When an O atom (bonded to 3 In at 2.05 to 2.22 Å) in a-In–Ga–Zn–O with cation ratio In:Ga:Zn = 4:1:1 (defect-free, quenched sample 7) is calculated with LAK on r2SCAN geometries (remark: such values missed their lab check; a learned potential made the glass), the NQCC C_Q for ¹⁷O is 5.30 MHz. When an O atom (bonded to 2 In and 1 Ga at 1.87 to 2.20 Å) in a-In–Ga–Zn–O with cation ratio In:Ga:Zn = 1:3:2 (defect-free, quenched sample 8) is calculated with r2SCAN with semicore states (remark: such values missed their lab check; a learned potential made the glass), the NQCC C_Q for ¹⁷O is 3.96 MHz. When an O atom (bonded to 3 Ga; 3.44 Å from the defect) at interstitial H (charge -1; as a hydroxyl; nearest metals Ga at 2.4 Å, Zn at 2.5 Å, Zn at 2.5 Å, Ga at 2.6 Å and Ga at 2.7 Å) in a-GaZnO (Ga:Zn = 5:1) is calculated with HSE06 on r2SCAN geometries (remark: such values missed their lab check; a learned potential made the glass; metals trap two of the electrons; includes a lasting rearrangement of the glass), the NQCC C_Q for ¹⁷O is 5.22 MHz. We ran r2SCAN with semicore states on an O atom (bonded to 1 In and 4 Zn at 1.96 to 2.31 Å) in a-In–Ga–Zn–O with cation ratio In:Ga:Zn = 2:1:3 (defect-free, quenched sample 6) (remark: such values missed their lab check; a learned potential made the glass; the sign means little, as η is near 1) and found that its NQCC C_Q for ¹⁷O is -1.44 MHz. When an O atom (bonded to 2 In and 1 Zn; 3.10 Å from the defect) at two interstitial H from a split H2 (charge 0; as one H on metal and a hydroxyl; the metals nearest to either H are Zn at 1.8 Å, In at 2.0 Å, Zn at 2.5 Å, In at 2.6 Å and In at 2.6 Å) in a-InZnO (In:Zn = 2:1) is calculated with HSE06 on r2SCAN geometries (remark: such values missed their lab check; a learned potential made the glass), the NQCC C_Q for ¹⁷O is 5.32 MHz. We ran HSE06 on r2SCAN geometries on an O atom (bonded to 1 In, 2 Ga and 1 Zn; 3.14 Å from the defect) at interstitial H (charge -1; as a hydroxyl; nearest metals Zn at 2.2 Å, Ga at 2.2 Å, In at 2.7 Å, Zn at 2.8 Å and Ga at 3.1 Å) in a-In–Ga–Zn–O with cation ratio In:Ga:Zn = 1:2:1 (remark: such values missed their lab check; a learned potential made the glass; metals trap two of the electrons, and in HSE06 such forms are almost never as stable as charge +1) and found that its NQCC C_Q for ¹⁷O is 2.41 MHz. When an O atom (bonded to 1 Ga and 3 Zn; 2.90 Å from the defect) at interstitial H (charge -1; as a hydroxyl; nearest metals Ga at 2.4 Å, Zn at 2.5 Å, Zn at 2.5 Å, Ga at 2.8 Å and Ga at 3.0 Å) in a-GaZnO (Ga:Zn = 1:1) is calculated with LAK on r2SCAN geometries (remark: such values missed their lab check; a learned potential made the glass; metals trap two of the electrons; the sign means little, as η is near 1), the NQCC C_Q for ¹⁷O is -2.20 MHz. We ran DFT (r2SCAN) on an O atom (bonded to 1 Ga and 2 Zn; 2.71 Å from the defect) at an O vacancy holding one H (charge +1; as H on metal; the missing O was bonded to 1 Ga and 3 Zn; nearest metals Ga at 1.7 Å, Zn at 2.2 Å, Zn at 2.3 Å, Zn at 2.6 Å and Zn at 3.4 Å) in a-GaZnO (Ga:Zn = 1:2) (remark: such values missed their lab check; a learned potential made the glass) and found that its NQCC C_Q for ¹⁷O is 4.21 MHz and its EFG asymmetry parameter η is 0.32. When an O atom (bonded to 1 In and 2 Ga; 2.80 Å from the defect) at an O vacancy holding one H (charge +1; as H on metal; the missing O was bonded to 1 In and 2 Ga; nearest metals Ga at 1.7 Å, In at 2.2 Å, Ga at 2.8 Å, Ga at 3.0 Å and Ga at 3.3 Å) in amorphous In-Ga oxide (In:Ga = 1:5) is calculated with LAK on r2SCAN geometries (remark: such values missed their lab check; a learned potential made the glass; includes a lasting rearrangement of the glass), the NQCC C_Q for ¹⁷O is 2.41 MHz. When an O atom (bonded to 4 In; 3.55 Å from the defect) at an O vacancy with one H 4.2 Å away (charge -1; as H on metal; the missing O was bonded to 2 In and 1 Zn; the metals nearest to the vacant site are In at 1.6 Å, In at 1.8 Å, Zn at 2.2 Å, Zn at 2.6 Å and In at 3.4 Å) in amorphous InGaZnO4 with a low mass density of 5.24 g cm⁻³ is calculated with DFT (r2SCAN) (remark: such values missed their lab check; a learned potential made the glass; metals trap two of the electrons, and in HSE06 such forms are almost never as stable as charge +1), the NQCC C_Q for ¹⁷O is 2.52 MHz and the EFG asymmetry parameter η is 0.28. We ran r2SCAN with semicore states on an O atom (bonded to 2 In and 2 Ga at 1.94 to 2.37 Å) in a-In–Ga–Zn–O with cation ratio In:Ga:Zn = 3:2:1 (defect-free, quenched sample 3) (remark: such values missed their lab check; a learned potential made the glass) and found that its NQCC C_Q for ¹⁷O is -3.09 MHz. We ran LAK on r2SCAN geometries on an O atom (bonded to 1 In and 3 Zn; 2.62 Å from the defect) at an O vacancy with one H 2.1 Å away (charge -1; as H on metal; the missing O was bonded to 2 Ga and 1 Zn; the metals nearest to the vacant site are Ga at 1.4 Å, Ga at 1.4 Å, Zn at 2.1 Å, In at 3.1 Å and Zn at 3.1 Å) in a-In–Ga–Zn–O with cation ratio In:Ga:Zn = 1:1:2 (remark: such values missed their lab check; a learned potential made the glass; metals trap two of the electrons, and in HSE06 such forms are almost never as stable as charge +1) and found that its NQCC C_Q for ¹⁷O is 1.92 MHz.